Relaxed structures from a DFT study of these cases:
- an O vacancy with added NH near the interface of orthorhombic Hf0.5Zr0.5O2(100) on amorphous SiO2
- an O vacancy near the interface of orthorhombic Hf0.5Zr0.5O2(100) on amorphous SiO2

They can include metastable forms and reference structures, such as a clean host or a free molecule. Learned potentials proposed many of the starting structures, and made any amorphous part.

A periodic cell (HHf25NO173Si37Zr25, charge +2), relaxed in r2SCAN:
262
Lattice="11.3069 0 0 0.0483 11.343 0 0 0 25.8547" pbc="T T T"
O 11.179 10.273 0.027
O 6.726 1.051 0.16
O 2.847 6.006 0.163
O 4.932 7.653 0.215
O 7.25 8.83 0.243
O 9.298 1.862 0.279
O 0.313 6.762 0.313
O 4.861 4.088 0.405
O 2.435 10.916 0.364
Zr 2.428 1.831 0.923
Zr 9.106 4.099 0.917
Hf 1.073 4.949 0.902
Hf 3.544 9.29 1.03
Zr 11.284 8.598 1.164
Hf 5.914 2.755 1.347
Zr 4.638 5.833 1.255
Zr 6.83 10.677 1.261
Hf 10.466 0.598 1.423
Hf 8.222 7.388 1.379
O 8.798 10.723 1.743
O 4.255 1.569 1.772
O 10.911 3.666 1.814
O 6.586 6.179 1.846
O 1.848 8.437 1.873
O 7.697 3.301 2.421
O 2.034 3.403 2.425
O 5.318 10.08 2.404
O 0.937 1.076 2.465
O 9.909 7.912 2.543
O 8.897 5.592 2.564
O 4.158 7.915 2.638
O 3.242 5.578 2.662
O 11.036 10.222 2.692
O 6.496 1.004 2.752
O 0.711 6.104 2.928
O 5.302 3.984 3.014
O 7.484 8.667 2.959
O 3.006 10.711 3.04
O 9.793 1.598 3.117
Zr 4.596 0.495 3.6
Zr 0.27 2.834 3.592
Zr 7.062 5.094 3.617
Zr 2.418 7.318 3.583
Zr 9.266 9.684 3.701
Hf 5.641 8.582 3.933
Hf 7.961 1.792 4.01
Hf 3.436 4.059 3.988
Hf 10.308 6.287 3.98
Hf 1.253 10.872 3.977
O 3.491 1.966 4.463
O 10.33 4.22 4.506
O 5.825 6.52 4.453
O 1.238 8.78 4.497
O 8.11 11.085 4.553
O 9.579 8.078 5.037
O 5.07 10.329 5.034
O 0.507 1.272 5.06
O 7.311 3.535 5.061
O 2.758 5.796 5.106
O 1.676 3.544 5.21
O 8.464 5.818 5.191
O 3.94 8.072 5.24
O 6.192 1.275 5.348
O 10.711 10.369 5.316
O 4.696 4.229 5.71
O 0.175 6.504 5.715
O 6.966 8.807 5.665
O 2.466 11.068 5.729
O 9.173 1.986 5.79
Zr 4.588 6.328 6.23
Zr 2.304 1.792 6.263
Zr 9.118 4.067 6.253
Zr 0.083 8.612 6.259
Zr 6.866 10.87 6.284
Hf 8.137 7.421 6.54
Hf 10.375 0.607 6.642
Hf 5.881 2.86 6.637
Hf 1.386 5.122 6.613
Hf 3.662 9.67 6.577
O 6.436 6.229 7.099
O 1.941 8.53 7.112
O 4.15 1.727 7.186
O 10.957 3.957 7.162
O 8.673 10.834 7.255
O 9.89 7.958 7.621
O 0.839 1.12 7.663
O 7.645 3.418 7.734
O 3.163 5.645 7.666
O 5.409 10.216 7.67
O 8.791 5.675 7.796
O 4.304 7.965 7.837
O 2.009 3.388 7.891
O 11.038 10.217 7.928
O 6.533 1.14 8.02
O 0.774 6.257 8.338
O 7.531 8.547 8.308
O 5.273 3.945 8.414
O 3.074 10.78 8.366
O 9.765 1.728 8.498
Zr 2.532 7.434 8.821
Zr 4.696 0.65 8.943
Zr 0.186 2.886 8.906
Zr 6.952 5.225 8.868
Zr 9.227 9.736 8.935
Hf 10.209 6.39 9.092
Hf 5.718 8.683 9.227
Hf 1.261 10.844 9.217
Hf 3.465 4.008 9.273
Hf 7.909 1.967 9.356
O 5.697 6.604 9.69
O 1.271 8.781 9.66
O 10.307 4.348 9.795
O 3.497 1.976 9.921
O 0.568 1.22 10.235
O 2.76 5.811 10.205
O 9.642 8.105 10.164
O 8.385 11.325 10.204
O 5.219 10.45 10.296
O 7.255 3.726 10.425
O 8.408 5.981 10.361
O 1.619 3.54 10.539
O 3.918 8.191 10.545
O 10.789 10.344 10.542
O 6.155 1.444 10.625
O 7.141 9.039 10.828
O 0.027 6.541 10.994
O 4.617 4.282 11.086
O 2.495 10.92 11.059
O 9.064 2.265 11.212
Zr 0.158 8.564 11.401
Zr 9.029 4.339 11.505
Zr 4.464 6.388 11.455
Hf 10.216 0.667 11.594
Zr 2.202 1.631 11.63
Hf 1.295 5.206 11.616
Zr 6.718 10.978 11.566
Hf 8.231 7.59 11.741
Hf 5.943 3.066 12.132
O 6.4 6.451 12.14
Hf 3.429 9.535 12.238
O 1.825 8.348 12.301
O 10.897 4.134 12.381
O 0.188 1.973 12.678
O 9.791 8.507 12.735
O 2.776 5.987 12.779
N 0.729 0.626 12.895
O 3.811 1.344 12.855
O 8.845 5.949 12.991
O 6.37 1.249 13.147
O 5.179 10.488 13.057
O 9.342 10.999 13.057
O 7.51 3.942 13.211
O 4.598 7.749 13.21
O 2.068 3.412 13.265
O 7.247 8.464 13.375
Si 6.132 7.346 13.545
Si 0.427 3.646 13.697
O 4.758 3.659 13.669
Si 4.967 0.625 13.764
H 0.732 0.447 13.9
Si 9.822 9.676 13.895
O 0.726 5.325 14.019
O 2.715 9.982 14.077
Si 7.884 5.277 14.157
O 0.11 9.555 14.248
Si 2.137 6.126 14.317
Si 3.347 3.679 14.403
O 6.596 6.197 14.62
O 1.876 7.56 14.929
Si 1.592 9.172 14.889
O 11.129 2.944 14.959
O 3.07 5.108 15.146
O 8.911 9.536 15.195
O 4.845 0.807 15.375
O 2.959 2.512 15.456
O 8.77 5.076 15.487
O 0.311 0.466 15.937
Si 11.062 1.951 16.226
Si 4.168 1.936 16.375
O 9.639 7.409 16.49
O 1.508 9.586 16.458
O 9.499 1.775 16.569
O 5.094 3.267 16.577
Si 9.126 8.942 16.689
Si 9.437 5.829 16.785
O 10.808 5.047 17.144
Si 0.425 10.611 17.073
O 10.308 9.856 17.328
O 0.573 2.687 17.398
O 7.514 3.213 17.381
O 7.723 9.037 17.508
O 3.705 1.449 17.849
Si 6.045 3.675 17.827
Si 8.694 2.262 17.884
O 8.593 5.69 18.129
Si 11.095 3.848 18.217
O 6.072 5.24 18.258
O 0.841 11.342 18.449
O 8.085 0.973 18.623
O 9.737 3.137 18.778
Si 7.04 8.907 18.998
O 5.58 2.763 19.072
Si 7.34 5.861 19.107
O 5.422 9.031 19.212
Si 4.261 1.87 19.345
O 0.713 4.328 19.408
O 7.326 7.41 19.511
O 1.285 6.911 19.701
O 7.739 10.034 19.918
Si 0.296 10.954 19.934
Si 8.431 0.12 19.953
O 0.502 9.37 20.007
O 4.692 0.537 20.121
O 10.054 11.28 20.055
O 3.297 2.693 20.374
Si 1.197 5.461 20.415
O 3.032 8.788 20.432
O 7.519 5.021 20.468
Si 1.505 8.264 20.568
Si 4.636 8.794 20.634
O 2.669 5.142 20.962
O 1 0.413 21.1
O 7.988 0.987 21.216
O 5.11 4.357 21.219
Si 3.591 3.922 21.431
O 5.107 7.429 21.368
Si 4.684 0.167 21.706
Si 6.604 4.615 21.739
O 0.188 5.539 21.679
O 5.055 9.939 21.706
O 1.014 7.986 22.094
O 3.26 0.435 22.361
Si 7.239 1.67 22.435
O 7.219 3.273 22.365
Si 1.684 0.646 22.532
O 5.752 1.054 22.531
O 6.504 5.794 22.846
Si 0.425 6.655 22.829
Si 5.441 7.015 22.897
O 3.385 3.661 23.023
O 1.384 2.126 23.125
O 4.085 6.647 23.686
O 10.369 6.782 23.676
O 6.144 8.232 23.731
O 1.219 10.921 23.655
O 8.091 1.345 23.782
O 1.588 6.237 23.857
Si 2.501 2.837 24.101
Si 2.808 6.941 24.662
O 3.3 1.721 24.946
O 2.643 8.473 25.16
Si 5.869 8.68 25.236
Si 1.131 11.101 25.241
Si 7.924 1.877 25.27
Si 10.168 6.437 25.256
O 1.864 3.576 25.458
O 10.668 4.781 25.496
O 7.431 3.382 25.629
O 5.198 10.104 25.632
O 0.588 1.224 25.782
O 8.625 5.889 25.807
O 9.666 7.986 25.849

A periodic cell (HHf25NO173Si37Zr25, charge +2), relaxed in r2SCAN:
262
Lattice="11.3069 0 0 0.0483 11.343 0 0 0 25.8547" pbc="T T T"
O 9.673 7.998 0.005
O 11.185 10.279 0.018
O 6.728 1.065 0.147
O 2.861 6.01 0.162
O 4.932 7.653 0.217
O 9.3 1.879 0.285
O 0.321 6.773 0.322
O 7.251 8.833 0.255
O 4.86 4.097 0.404
O 2.441 10.92 0.367
Zr 2.43 1.838 0.928
Zr 9.11 4.117 0.924
Hf 1.08 4.961 0.904
Hf 3.548 9.293 1.036
Zr 11.292 8.611 1.168
Hf 5.917 2.768 1.348
Zr 4.643 5.836 1.267
Zr 6.832 10.693 1.254
Hf 10.471 0.606 1.417
Hf 8.229 7.398 1.393
O 8.8 10.726 1.738
O 4.257 1.582 1.776
O 10.916 3.685 1.816
O 6.591 6.187 1.851
O 1.856 8.445 1.884
O 7.698 3.319 2.424
O 2.036 3.413 2.432
O 5.337 10.091 2.417
O 0.941 1.088 2.457
O 8.9 5.606 2.578
O 9.919 7.925 2.553
O 6.499 1.023 2.736
O 3.24 5.59 2.668
O 4.165 7.928 2.655
O 11.046 10.232 2.682
O 0.716 6.117 2.938
O 5.301 4.003 3.013
O 7.49 8.655 2.983
O 3.019 10.723 3.04
O 9.796 1.61 3.109
Zr 4.61 0.508 3.605
Zr 0.272 2.849 3.592
Zr 7.061 5.11 3.628
Zr 2.424 7.325 3.596
Zr 9.271 9.697 3.701
Hf 7.96 1.813 3.999
Hf 3.435 4.073 3.999
Hf 10.315 6.299 3.99
Hf 5.648 8.591 3.953
Hf 1.264 10.882 3.971
O 3.496 1.976 4.469
O 10.341 4.234 4.514
O 5.824 6.529 4.469
O 1.253 8.792 4.511
O 8.09 11.096 4.53
O 0.518 1.281 5.043
O 7.309 3.552 5.061
O 2.76 5.808 5.12
O 9.578 8.09 5.053
O 5.067 10.339 5.056
O 1.682 3.552 5.229
O 8.473 5.827 5.214
O 6.177 1.297 5.325
O 3.942 8.083 5.272
O 10.712 10.383 5.275
O 4.69 4.246 5.716
O 0.184 6.518 5.721
O 6.961 8.811 5.695
O 2.47 11.072 5.737
O 9.175 2.007 5.765
Zr 2.318 1.797 6.27
Zr 9.126 4.081 6.272
Zr 4.587 6.337 6.257
Zr 0.079 8.628 6.25
Zr 6.859 10.892 6.267
Hf 10.384 0.632 6.597
Hf 5.881 2.882 6.638
Hf 1.375 5.128 6.628
Hf 8.138 7.417 6.562
Hf 3.66 9.676 6.614
O 6.446 6.228 7.109
O 4.151 1.739 7.213
O 10.96 3.969 7.178
O 1.921 8.573 7.167
O 8.689 10.834 7.175
O 0.837 1.129 7.628
O 9.892 7.959 7.649
O 7.643 3.434 7.722
O 3.15 5.653 7.685
O 5.426 10.233 7.721
O 8.812 5.685 7.843
O 11.051 10.206 7.846
O 2.008 3.389 7.934
O 4.281 7.978 7.879
O 6.539 1.16 7.964
O 0.76 6.282 8.34
O 7.524 8.545 8.348
O 9.78 1.748 8.441
O 5.267 3.969 8.416
O 3.077 10.827 8.383
Zr 4.751 0.655 8.943
Zr 0.192 2.896 8.941
Zr 6.964 5.226 8.888
Zr 2.493 7.418 8.855
Zr 9.215 9.745 8.855
Hf 1.226 10.865 9.135
Hf 10.225 6.434 9.172
Hf 7.939 1.929 9.318
Hf 3.45 4.048 9.31
Hf 5.72 8.696 9.267
O 5.718 6.639 9.686
O 1.283 8.798 9.774
O 10.395 4.408 9.876
O 3.566 1.981 9.988
O 8.238 11.253 9.958
O 0.607 1.235 10.17
O 2.753 5.811 10.238
O 9.633 8.167 10.251
O 7.325 3.701 10.407
O 8.439 5.974 10.391
O 5.023 10.45 10.405
O 10.706 10.396 10.378
O 6.203 1.445 10.611
O 1.637 3.525 10.613
O 3.862 8.2 10.562
O 4.685 4.305 11.05
O 0.146 6.657 11.041
O 6.995 8.972 10.95
O 2.294 10.903 11.05
O 9.17 2.196 11.14
Zr 4.484 6.385 11.448
Zr 0.066 8.735 11.429
Zr 2.202 1.596 11.514
Zr 9.054 4.274 11.508
Hf 10.043 0.464 11.689
Zr 6.844 10.993 11.678
Hf 1.226 5.215 11.811
Hf 8.199 7.537 11.808
Hf 3.691 9.729 11.962
Hf 5.95 3.05 12.075
O 6.408 6.338 12.159
O 10.899 3.923 12.487
O 1.978 8.631 12.634
O 8.53 11.109 12.623
N 0.318 1.347 12.838
O 2.951 5.893 12.775
O 9.842 8.154 12.84
O 3.494 0.795 12.946
O 8.804 5.79 12.985
O 10.975 10.242 12.976
O 6.131 1.262 13.114
O 7.479 3.795 13.233
O 4.652 7.741 13.163
O 5.255 10.356 13.173
O 1.939 3.303 13.252
H 0.565 0.657 13.549
Si 0.314 2.899 13.497
O 4.54 3.332 13.529
O 7.313 8.258 13.524
Si 6.124 7.216 13.582
O 2.283 9.598 13.73
Si 4.863 0.51 13.8
O 0.788 5.807 13.764
Si 10.226 9.215 14.014
Si 7.847 5.141 14.16
Si 2.27 6.076 14.295
Si 3.2 3.48 14.376
O 6.506 5.996 14.619
O 0.152 8.522 14.814
O 11.132 2.888 14.989
O 2.971 4.885 15.126
Si 1.692 8.771 15.122
O 9.141 9.598 15.131
O 2.515 7.406 15.174
O 4.779 0.681 15.414
O 2.859 2.322 15.455
O 8.742 4.991 15.486
O 0.346 0.396 15.932
Si 11.057 1.87 16.247
Si 4.101 1.839 16.383
O 1.806 9.672 16.442
O 5.021 3.183 16.523
O 9.513 7.367 16.474
O 9.496 1.655 16.588
Si 9.211 8.956 16.645
Si 9.411 5.777 16.755
O 10.805 5.027 17.112
Si 0.571 10.566 17.066
O 7.46 3.118 17.289
O 10.512 9.706 17.304
O 0.533 2.632 17.427
O 7.815 9.187 17.461
Si 6.005 3.623 17.746
O 3.665 1.392 17.874
Si 8.652 2.212 17.855
O 8.591 5.579 18.108
Si 11.051 3.828 18.197
O 6.057 5.195 18.154
O 0.977 11.278 18.449
O 8.02 0.968 18.654
O 9.677 3.124 18.731
Si 7.09 8.944 18.93
O 5.539 2.765 19.029
Si 7.307 5.833 19.019
O 5.474 9.085 19.192
Si 4.244 1.854 19.347
O 7.322 7.405 19.317
O 0.64 4.326 19.407
O 1.275 6.906 19.695
Si 8.47 0.102 19.945
O 7.816 9.992 19.926
Si 0.345 10.948 19.918
O 10.105 11.314 19.911
O 4.719 0.539 20.127
O 0.522 9.366 20.056
O 3.277 2.666 20.378
O 7.454 5.068 20.423
Si 1.162 5.451 20.403
O 3.071 8.755 20.387
Si 1.54 8.249 20.57
Si 4.679 8.803 20.605
O 2.635 5.114 20.936
O 1.002 0.421 21.103
O 5.081 4.344 21.2
O 8.077 0.921 21.256
O 5.17 7.441 21.34
Si 3.566 3.908 21.422
Si 4.704 0.167 21.709
Si 6.579 4.612 21.7
O 0.175 5.547 21.684
O 5.055 9.935 21.704
O 1.082 7.964 22.104
O 7.233 3.261 22.27
O 3.277 0.45 22.358
Si 7.278 1.663 22.414
Si 1.699 0.651 22.532
O 5.793 1.038 22.52
O 6.484 5.767 22.836
Si 0.445 6.652 22.837
Si 5.453 7.018 22.882
O 3.375 3.669 23.021
O 1.387 2.127 23.127
O 4.077 6.681 23.653
O 10.389 6.808 23.684
O 6.164 8.217 23.738
O 1.241 10.922 23.654
O 8.113 1.392 23.78
O 1.594 6.217 23.873
Si 2.5 2.843 24.105
Si 2.816 6.945 24.66
O 3.302 1.728 24.948
O 2.641 8.475 25.167
Si 5.876 8.675 25.239
Si 1.141 11.104 25.239
Si 7.929 1.9 25.272
Si 10.176 6.452 25.261
O 1.865 3.581 25.463
O 10.673 4.795 25.498
O 7.433 3.403 25.636
O 5.204 10.102 25.632
O 0.594 1.228 25.776
O 8.633 5.903 25.813

A periodic cell (HHf25NO173Si37Zr25), relaxed in r2SCAN:
262
Lattice="11.3069 0 0 0.0483 11.343 0 0 0 25.8547" pbc="T T T"
O 9.676 8.006 0.006
O 11.18 10.284 0.035
O 6.725 1.077 0.156
O 2.863 6.022 0.167
O 4.934 7.665 0.229
O 9.301 1.89 0.278
O 0.332 6.793 0.316
O 7.254 8.852 0.252
O 4.872 4.128 0.394
O 2.439 10.935 0.375
Zr 9.105 4.131 0.939
Hf 1.083 4.985 0.945
Zr 2.415 1.856 0.953
Hf 3.549 9.318 1.068
Zr 11.289 8.619 1.191
Zr 4.639 5.85 1.294
Zr 6.83 10.706 1.274
Hf 10.46 0.624 1.437
Hf 5.905 2.789 1.352
Hf 8.224 7.413 1.4
O 8.795 10.75 1.737
O 4.248 1.605 1.771
O 10.91 3.694 1.818
O 6.591 6.208 1.85
O 1.856 8.457 1.879
O 7.684 3.332 2.42
O 2.022 3.427 2.434
O 5.316 10.098 2.405
O 0.936 1.101 2.459
O 8.894 5.621 2.577
O 9.908 7.939 2.559
O 6.48 1.035 2.741
O 3.206 5.599 2.664
O 4.156 7.931 2.659
O 11.033 10.25 2.691
O 0.698 6.133 2.928
O 5.285 4.042 2.995
O 7.481 8.691 2.963
O 3.008 10.733 3.025
O 9.782 1.632 3.106
Zr 4.595 0.523 3.621
Zr 0.259 2.866 3.616
Zr 7.059 5.129 3.646
Zr 2.42 7.344 3.621
Zr 9.267 9.711 3.727
Hf 7.945 1.828 4.018
Hf 3.426 4.093 4.016
Hf 10.305 6.315 4.012
Hf 5.646 8.607 3.962
Hf 1.255 10.897 3.986
O 3.489 2.001 4.447
O 10.326 4.253 4.507
O 5.821 6.546 4.459
O 1.238 8.807 4.494
O 8.09 11.116 4.524
O 0.503 1.297 5.031
O 5.064 10.355 5.035
O 7.293 3.571 5.055
O 2.753 5.829 5.122
O 9.57 8.107 5.054
O 1.675 3.572 5.226
O 8.469 5.845 5.216
O 6.181 1.311 5.332
O 3.941 8.1 5.261
O 10.718 10.395 5.287
O 4.682 4.266 5.71
O 0.186 6.537 5.712
O 6.961 8.828 5.671
O 2.474 11.096 5.716
O 9.165 2.029 5.756
Zr 2.306 1.819 6.288
Zr 9.107 4.097 6.296
Zr 4.58 6.363 6.279
Zr 0.078 8.644 6.281
Zr 6.854 10.908 6.297
Hf 10.362 0.649 6.622
Hf 8.125 7.446 6.588
Hf 3.654 9.699 6.617
Hf 5.852 2.893 6.663
Hf 1.372 5.151 6.654
O 6.433 6.246 7.101
O 1.934 8.57 7.124
O 4.136 1.749 7.177
O 10.951 3.999 7.159
O 8.682 10.843 7.172
O 0.83 1.143 7.601
O 9.895 7.967 7.636
O 7.62 3.455 7.718
O 3.153 5.678 7.692
O 5.408 10.252 7.674
O 8.779 5.706 7.842
O 1.996 3.418 7.931
O 4.293 7.999 7.861
O 11.027 10.24 7.867
O 6.516 1.186 7.983
O 0.763 6.283 8.34
O 7.518 8.58 8.325
O 9.759 1.784 8.415
O 5.239 3.974 8.425
O 3.062 10.826 8.385
Zr 6.939 5.247 8.919
Zr 2.532 7.433 8.873
Zr 9.208 9.762 8.917
Zr 4.732 0.671 8.991
Zr 0.184 2.911 8.951
Hf 10.216 6.431 9.162
Hf 1.22 10.848 9.164
Hf 7.919 1.973 9.337
Hf 5.705 8.747 9.291
Hf 3.427 4.036 9.368
O 1.223 8.773 9.635
O 5.702 6.646 9.684
O 10.307 4.383 9.814
O 8.268 11.315 9.933
O 3.517 1.998 9.961
O 0.586 1.228 10.101
O 9.63 8.157 10.22
O 2.738 5.843 10.273
O 5.155 10.493 10.294
O 7.302 3.749 10.425
O 8.419 6.013 10.409
O 3.899 8.238 10.548
O 10.731 10.37 10.455
O 1.593 3.565 10.63
O 6.199 1.496 10.651
O 7.062 9 10.919
O 0.029 6.551 11.022
O 9.156 2.265 11.114
O 4.672 4.328 11.067
O 2.255 10.846 11.133
Zr 0.2 8.619 11.411
Zr 9.066 4.333 11.511
Zr 4.469 6.437 11.457
Hf 10.051 0.55 11.632
Zr 2.115 1.571 11.588
Zr 6.797 11.012 11.697
Hf 8.254 7.61 11.816
Hf 1.262 5.265 11.889
Hf 5.927 3.089 12.13
O 6.412 6.441 12.154
O 1.872 8.266 12.306
Hf 3.404 9.566 12.299
O 10.878 4.028 12.545
O 8.546 11.144 12.567
N 0.316 1.409 12.689
O 3.039 5.848 12.858
O 9.916 8.328 12.851
O 3.52 1.029 12.962
O 8.819 5.896 13.016
O 5.203 10.429 13.121
O 6.142 1.31 13.166
O 7.482 3.886 13.237
O 4.642 7.808 13.184
O 11.041 10.408 13.164
O 1.917 3.372 13.275
Si 0.296 2.871 13.438
O 7.32 8.366 13.51
H 0.369 11.072 13.521
O 4.567 3.463 13.608
Si 6.137 7.313 13.566
Si 4.834 0.555 13.795
O 0.825 5.933 13.795
Si 10.337 9.229 14.123
Si 7.848 5.228 14.161
O 2.653 9.924 14.155
Si 2.309 6.17 14.345
Si 3.18 3.56 14.394
O 6.526 6.108 14.623
O 11.118 2.824 14.946
O 0.323 8.674 14.88
O 2.917 4.934 15.202
O 2.601 7.492 15.21
Si 1.906 8.956 15.196
O 9.194 9.57 15.194
O 4.778 0.714 15.423
O 2.868 2.39 15.479
O 8.712 5.03 15.509
O 0.363 0.324 15.966
Si 11.093 1.821 16.205
Si 4.104 1.868 16.378
O 9.564 7.361 16.529
O 9.53 1.622 16.582
O 5.057 3.188 16.564
Si 9.234 8.942 16.707
O 1.81 9.6 16.7
Si 9.428 5.767 16.774
O 10.813 4.995 17.1
Si 0.571 10.538 17.155
O 7.503 3.087 17.336
O 0.567 2.615 17.378
O 10.48 9.717 17.417
O 7.811 9.147 17.488
Si 6.045 3.593 17.78
O 3.67 1.42 17.881
Si 8.705 2.169 17.856
Si 11.091 3.792 18.168
O 6.101 5.165 18.198
O 8.636 5.569 18.151
O 0.828 0.023 18.511
O 8.093 0.909 18.649
O 9.733 3.076 18.735
Si 7.085 8.915 18.951
O 5.576 2.736 19.069
Si 7.345 5.811 19.055
O 5.467 9.052 19.201
Si 4.251 1.854 19.353
O 0.667 4.312 19.386
O 7.333 7.383 19.358
O 1.264 6.9 19.695
Si 8.449 0.076 19.984
O 7.783 9.973 19.955
Si 0.322 10.963 19.978
O 4.69 0.527 20.14
O 0.563 9.384 20.053
O 10.072 11.249 20.102
O 3.299 2.675 20.396
Si 1.162 5.44 20.395
O 3.08 8.721 20.412
O 7.489 5.056 20.468
Si 1.541 8.239 20.571
Si 4.684 8.787 20.621
O 2.637 5.118 20.938
O 0.997 0.447 21.141
O 7.985 0.943 21.24
O 5.086 4.377 21.211
Si 3.574 3.921 21.435
O 5.19 7.436 21.361
Si 4.682 0.16 21.722
Si 6.581 4.621 21.731
O 0.18 5.532 21.682
O 5.055 9.931 21.71
O 1.058 7.959 22.097
O 7.202 3.264 22.318
O 3.263 0.427 22.384
Si 7.237 1.665 22.439
O 5.752 1.044 22.547
Si 1.691 0.666 22.568
Si 0.445 6.641 22.839
O 6.495 5.776 22.866
Si 5.459 7.024 22.909
O 3.382 3.682 23.032
O 1.395 2.149 23.147
O 4.08 6.684 23.663
O 10.39 6.797 23.685
O 1.22 10.935 23.676
O 8.094 1.379 23.787
O 6.163 8.232 23.751
O 1.607 6.227 23.866
Si 2.507 2.864 24.132
Si 2.818 6.96 24.674
O 3.305 1.743 24.962
O 2.651 8.492 25.163
Si 7.924 1.908 25.281
Si 10.181 6.461 25.273
Si 5.87 8.691 25.256
Si 1.132 11.115 25.264
O 1.867 3.601 25.482
O 10.678 4.811 25.515
O 7.434 3.413 25.628
O 5.199 10.119 25.633
O 0.586 1.242 25.783
O 8.633 5.914 25.813
